PBEsol predicts that a step running parallel to [010] on Al-terminated (100) terraces of cubic NiAl (Pm-3m) (unreconstructed, one layer high, from the vicinal (501) surface with terraces 14.3 Å wide, second lowest-energy edge termination in PBEsol at midway chemical potentials, whose least coordinated atom is Al with 6 neighbours, with 0.5 more Al atoms per period than the crystal and its terraces would have) (remark: the same calculation in r2SCAN+rVV10 missed its lab check; may include a rearrangement that the flat terrace's cell can't make) has a step formation energy per period (chemical potentials midway between the pure elements' limits) of 534 meV, a step formation energy per length (chemical potentials midway between the pure elements' limits) of 186.4 meV/Å, a step formation energy per period (Ni-rich, at pure Ni's chemical potential) of 873 meV and a step formation energy per period (Al-rich, at pure Al's chemical potential) of 194 meV.